Calculated properties

Compound	Symmetry	System	Functional	Remark	Result	experiment
(0001) germanium(IV) sulfide surface	P63mc, hexagonal	-	r2SCAN+rVV10	-	depth of the conduction band minimum below the vacuum level in semilocal DFT 5.93 eV; IE (semilocal DFT) 6.61 eV	-
(11-2) W2Y5O12 surface	C2/m, monoclinic	-	r2SCAN+U	with the H2O split	H2O adsorption energy at a metal or metalloid cation site -1.26 eV; adsorption energy difference (H2O minus NH3) at a metal or metalloid cation site -0.12 eV	-
tetragonal rutile stannic oxide	-	-	r2SCAN	-	ion-clamped dielectric constant (r²SCAN) 4.12	electronic permittivity = 4.1 (approximate value)
BaAg5	P6/mmm	-	PBEsol	-	E_f -0.16 eV/atom	-
Sc4HfN4	R-3m	(10-14) surface	LDA	-	surface energy 2.08 J/m²	-
(100) GaCr3N surface	P-4m2, tetragonal	-	r2SCAN	-	surface energy 1.45 J/m²	-
CuNd2CsSe4	Cmcm, orthorhombic	neutral copper-site vacancy	r2SCAN	4f moments left out	total magnetic moment change ΔM upon vacancy formation 0.00 μB	-
Al3Fe2	I4/mmm, tetragonal	-	r2SCAN	-	lowest E_f (antisite pair) 0.31 eV	-